Simulation summary

The reaction Si-N + HF → Si-F + H-N of one molecule with one Si-N bond in amorphous hydrogenated silicon carbonitride (a-SiCN:H) containing 39 at.% hydrogen (Si36N22C28H54 model) (at one 1.73 Å bond picked as typical, with the attacked Si bonded to 1 H and 3 N, and the leaving N to 3 Si at angles of 100° and 131° to the bond, at the transition state) was studied in r2SCAN+rVV10 (remark: the glass is a bond-switching model; the attacked bond doesn't fully break; a higher saddle may lie on the way), where its atoms-in-molecules (AIM) charge on the Si undergoing attack equals 3.02 e, its AIM charge on the departing nitrogen atom equals -2.12 e, its Bader charge q of the F from the incoming molecule equals -0.82 e and its atoms-in-molecules (AIM) net charge of the transferred hydrogen equals 0.54 e.